r²SCANh run on PdZn15Sn16As8P24 (space group P1) finished: enthalpy of formation = -0.26 eV/atom
DFT-r2SCAN run on hexagonal HfNiPd₂ (space group No. 194) finished: enthalpy of formation = -0.71 eV/atom
DFT-r2SCAN run on Sc2TiTa2N5 (space group R-3m) finished: enthalpy of formation = -1.80 eV/atom
DFT-r2SCAN run on Be2BPN4 (space group C2221) finished: enthalpy of formation = -1.13 eV/atom